compound  case  method  remark  forward barrier Ea,fwd, referenced to the adsorbed reactant [eV]
CH₃CH(a) → CH₃(a) + CH(a), RhAl(110), Al/Rh termination  -  RPBE//rev-vdW-DF2  -  1.37
CO₂* → CO* + O* on Ir(111) precovered with 5.8 O/nm²  1.03 nm² of surface per periodic cell  RPBE//rev-vdW-DF2  the barrier may be too high, as the path starts above the reactants' lowest state; the reactant is unbound in this method, so this means little  1.36